First-principles data

DFT (r2SCAN) gives Mg substituting for Si at the C-core basal-plane 90° Shockley partial in silicon carbide [P63mc] (4H polytype, Burgers vector 1/3⟨1-100⟩, line along ⟨11-20⟩, glide plane (0001), core structure: glide set, with the single-period reconstruction, one defect per 12.3 Å of line) (remark: this method missed its lab check in Si) a binding energy to the dislocation (positive = attractive) at a Fermi level 0.51 eV above the VBM of 1.87 eV and a binding energy to the dislocation (positive = attractive) at a Fermi level 2.07 eV above the VBM of 0.99 eV.
dielectric-dependent r2SCAN hybrid on r2SCAN geometries gives thallium replacing silicon at the Frank partial dislocation bordering an inserted extra plane in silicon [Fd-3m] (Burgers vector 1/3⟨111⟩, line along ⟨110⟩, fault plane (111), core structure: 5/7 ring, with every atom fourfold, one defect per 15.4 Å of line) (remark: the same calculation in r2SCAN missed its lab check) a segregation energy from the bulk (charge state -1) to the dislocation core (charge state +1), Fermi level at mid-gap, sign chosen so that positive means attraction of 1.16 eV.